Calculations on SnHgS$_3$ (R$\bar{3}$) with PET-OMat-S+D3(BJ) (machine-learned potential) yield a shear modulus (Hill average) of 14.66 GPa, a Young's modulus (Hill average) of 39.74 GPa, an elastic constant C11 of 113.1 GPa, an elastic constant C12 of 54.25 GPa, an elastic constant C13 of 22.28 GPa and an elastic constant C33 of 46.05 GPa.
With LDA (VWN), we obtain for a free-standing 2D crystal of HfS$_2$ (+3% in-plane biaxial strain) a calculated band gap of 1.49 eV.